{"formula": "gaseous In(SiH3)3", "xc": "PBE0-D3(BJ)", "In-Si distance (centre to ligand) [Å]": 2.585, "intrinsic atomic orbital charge on the central In [e]": 0.32, "Bader charge on the central In [e]": 0.46}
{"formula": "gaseous In(SiH3)2⁻", "case": "singlet, anion of: bis(silyl)indium", "xc": "ωB97X-D3(BJ)", "In-Si distance (center to ligand) [Å]": 2.690, "Si-In-Si angle [degrees]": 83}
{"formula": "gaseous In(SiMe3)Cl2", "xc": "PBE0-D3(BJ)", "In-Si distance (centre to ligand) [Å]": 2.579, "In-Cl distance (centre to ligand) [Å]": 2.345, "intrinsic atomic orbital charge on the central In [e]": 0.70, "Bader charge on the central In [e]": 1.03}
{"formula": "gas-phase silylation reaction InCl3 + SiHCl3 → In(SiCl3)Cl2 + HCl", "xc": "ωB97X-D3(BJ)", "In-Si distance (new bond in the first product) [Å]": 2.52, "In-Si Mayer bond order (new bond in the first product)": 0.89, "Hirshfeld charge on the In in the first product [e]": 0.52, "H-Cl distance (new bond in the second product) [Å]": 1.28, "H-Cl Mayer bond order (new bond in the second product)": 0.99}